{"formula": "Al2BAs3", "sg": "Imm2", "case": "+1.5% shear strain between [001] and [100]", "xc": "PET-MAD-S 1.6 (machine-learned potential)", "E(ε) − E(0) [meV per atom]": 1.080, "τ_shear [GPa]": 1.130}
{"formula": "SnAg₃Pt₄", "sg": "I4/mmm, #139", "case": "+1.2% biaxial strain in the (110) plane", "xc": "PBEsol", "E(ε) − E(0) [meV per atom]": 3.719, "direction-averaged in-plane stress σ_ip (positive for tension) [GPa]": 3.058}
{"formula": "tantalum diarsenide", "sg": "C2/m, #12", "case": "-1% biaxial strain in the (001) plane", "xc": "PET-OMat-S+D3(BJ) (machine-learned potential)", "E(ε) − E(0) [meV per atom]": 3.365, "direction-averaged in-plane stress σ_ip (positive for tension) [GPa]": -3.081}
{"formula": "ordered Cd₀.₄Hg₀.₆S₀.₄Se₀.₆", "sg": "Cm, #8", "case": "-3.6% biaxial strain in the (100) plane", "xc": "r2SCAN", "E(ε) − E(0) [meV per atom]": 16.00, "direction-averaged in-plane stress σ_ip (positive for tension) [GPa]": -2.455}
{"formula": "Te2O2SeS", "sg": "Pm", "case": "+2% biaxial strain in the (001) plane", "xc": "SevenNet-l3i5+D3(BJ) (machine-learned potential)", "remark": "doubtful: it relaxed to a cell whose proportions differ from the given one's by over 8%", "E(ε) − E(0) [meV per atom]": 2.560, "direction-averaged in-plane stress σ_ip (positive for tension) [GPa]": 1.135}
{"formula": "VNbY₂O₈", "sg": "I4̄m2, #119", "case": "+1% biaxial strain in the (110) plane, other dimensions held", "xc": "r2SCAN", "E(ε) − E(0) [meV per atom]": 2.373, "direction-averaged in-plane stress σ_ip (positive for tension) [GPa]": 3.076}
{"formula": "Sn₇S₂Se₂Te₃", "sg": "R3̄m, #166", "case": "-1.2% biaxial strain in the (0001) plane", "xc": "SG4", "E(ε) − E(0) [meV per atom]": 1.797, "direction-averaged in-plane stress σ_ip (positive for tension) [GPa]": -0.806}
{"formula": "CaAuSb", "sg": "P63mc", "case": "+1.6% biaxial strain in the (10-10) plane", "xc": "PBEsol", "E(ε) − E(0) [meV per atom]": 3.344, "direction-averaged in-plane stress σ_ip (positive for tension) [GPa]": 1.407}
{"formula": "titanium(III) sulfide", "sg": "R3̄, #148", "case": "+1.5% uniaxial strain along [11-20]", "xc": "PET-OMAD-S (machine-learned potential)", "E(ε) − E(0) [meV per atom]": 1.321, "uniaxial stress (tension positive) [GPa]": 1.692}
{"formula": "RuSb", "sg": "Pnma", "case": "+0.8% biaxial strain in the (010) plane", "xc": "CHGNet 0.3.0 (machine-learned potential)", "remark": "doubtful: it relaxed to a cell whose proportions differ from the given one's by over 8%", "E(ε) − E(0) [meV per atom]": 0.493, "direction-averaged in-plane stress σ_ip (positive for tension) [GPa]": 0.438}
{"formula": "Sn₄Ir₄MgLi", "sg": "Pmm2, #25", "case": "+0.75% biaxial strain in the (001) plane", "xc": "PET-MAD-S 1.6 (machine-learned potential)", "E(ε) − E(0) [meV per atom]": 1.236, "direction-averaged in-plane stress σ_ip (positive for tension) [GPa]": 1.387}
{"formula": "PbGeSeO₆", "sg": "P312, #149", "case": "+0.75% uniaxial strain along [0001]", "xc": "N12", "E(ε) − E(0) [meV per atom]": 0.175, "uniaxial stress (tension positive) [GPa]": 0.986}
{"formula": "ZnHgCd₄Te₆", "sg": "P3m1, #156", "case": "+1% uniaxial strain along [0001]", "xc": "Stillinger-Weber (force field)", "E(ε) − E(0) [meV per atom]": 0.575, "uniaxial stress (tension positive) [GPa]": 0.562}
{"formula": "ZnWO4", "sg": "P2/c", "case": "-1% uniaxial strain along [001]", "xc": "PBEsol", "E(ε) − E(0) [meV per atom]": 0.754, "uniaxial stress (tension positive) [GPa]": -2.039}
{"formula": "PtCo", "sg": "P3̄m1, #164", "case": "+1% biaxial strain in the (0001) plane, other dimensions held", "xc": "SevenNet-l3i5 (machine-learned potential)", "remark": "doubtful: it relaxed to a cell whose proportions differ from the given one's by over 8%", "E(ε) − E(0) [meV per atom]": 5.347, "direction-averaged in-plane stress σ_ip (positive for tension) [GPa]": 5.843}
{"formula": "3R-silver indium oxide", "case": "-3% biaxial strain in the (11-20) plane", "xc": "PBEsol", "E(ε) − E(0) [meV per atom]": 22.36, "direction-averaged in-plane stress σ_ip (positive for tension) [GPa]": -8.092}
{"formula": "karrooite (magnesium dititanate)", "case": "+5.4% shear strain between [010] and [100]", "xc": "rigid-ion Morse (force field)", "E(ε) − E(0) [meV per atom]": 7.435, "τ_shear [GPa]": 3.790}
{"formula": "Fe3Si", "sg": "Fm-3m", "case": "-4.5% uniaxial strain along [111], other dimensions held", "xc": "SevenNet-0 (machine-learned potential)", "E(ε) − E(0) [meV per atom]": 27.97, "uniaxial stress (tension positive) [GPa]": -19.93}
{"formula": "Al₄Cu₅Pt", "sg": "P3m1, #156", "case": "-1.2% biaxial strain in the (0001) plane", "xc": "r2SCAN", "E(ε) − E(0) [meV per atom]": 3.581, "direction-averaged in-plane stress σ_ip (positive for tension) [GPa]": -3.563}
{"formula": "BiInCs₂Br₆", "sg": "Fm3̄m, #225", "case": "-1% biaxial strain in the (001) plane", "xc": "PBEsol", "E(ε) − E(0) [meV per atom]": 1.333, "direction-averaged in-plane stress σ_ip (positive for tension) [GPa]": -0.513}
{"formula": "silicon diselenide", "sg": "P3̄m1, #164", "case": "+1.5% biaxial strain in the (0001) plane", "xc": "rVV10", "E(ε) − E(0) [meV per atom]": 4.900, "direction-averaged in-plane stress σ_ip (positive for tension) [GPa]": 2.320}
{"formula": "ordered Hg₀.₈Zn₀.₂Se₀.₄Te₀.₆", "sg": "R3m, #160", "case": "+3% shear strain between [0001] and [1-100]", "xc": "BEEF-vdW", "E(ε) − E(0) [meV per atom]": 1.065, "τ_shear [GPa]": 0.321}
{"formula": "KSbI₄", "sg": "C2/m, #12", "case": "+1.5% biaxial strain in the (100) plane, other dimensions held", "xc": "MACE-MPA-0+D3(BJ) (machine-learned potential)", "E(ε) − E(0) [meV per atom]": 1.549, "direction-averaged in-plane stress σ_ip (positive for tension) [GPa]": 0.348}
{"formula": "MoSr₃O₆", "sg": "C2/m, #12", "case": "-2.25% uniaxial strain along [010]", "xc": "PET-MAD-S 1.6 (machine-learned potential)", "E(ε) − E(0) [meV per atom]": 2.811, "uniaxial stress (tension positive) [GPa]": -2.705}